First-principles data

compound & system & functional & remark & 0 K thermochemical limit for the reaction [eV] \\
\hline
gas-phase ion-pair formation e⁻ + Ge(OEt)4 → Ge(OEt)3⁻ + OEt⁺ (rearranged) + e⁻ & - & PBE0-D3(BJ)//ωB97X-D3(BJ) & not checked against measurements & 7.56 \\
the gas-phase ion-pair formation e⁻ + TeF6 → TeF5⁺ + F⁻ + e⁻ & - & ωB97M-V//ωB97X-D3(BJ) & not checked against measurements & 11.59 \\
gas-phase dissociative electron attachment e⁻ + SnCp → Sn + Cp⁻ & - & r²SCAN-D4//ωB97X-D3(BJ) & not checked against measurements; an atom's spin-orbit lowering may be too small & 0.66 \\
gas-phase dissociative ionization e⁻ + MoCl2(NCMe)2 → MoCl2(NCMe) + MeCN⁺ + 2 e⁻ & NCMe: acetonitrile & r²SCAN-D4//ωB97X-D3(BJ) & not checked against measurements & 12.21 \\
gas-phase dissociative electron attachment e⁻ + TaCl4(StBu) → TaCl3(StBu) + Cl⁻ & - & ωB97M-V//ωB97X-D3(BJ) & not checked against measurements & -0.21 \\
the gas-phase ion-pair formation e⁻ + Ir(OAc)2 → Ir(OAc)⁺ + OAc⁻ + e⁻ & - & ωB97M-V//ωB97X-D3(BJ) & not checked against measurements & 9.50 \\
the gas-phase dissociative ionization e⁻ + P(NMe2)2 → P(NMe2)⁺ + NMe2 + 2 e⁻ & - & r²SCAN-D4//ωB97X-D3(BJ) & not checked against measurements & 9.45 \\
the gas-phase dissociative ionization e⁻ + RuOF → RuO + F⁺ + 2 e⁻ & - & PBE0-D3(BJ)//ωB97X-D3(BJ) & not checked against measurements; a ground state's spin is unsure & 21.84 \\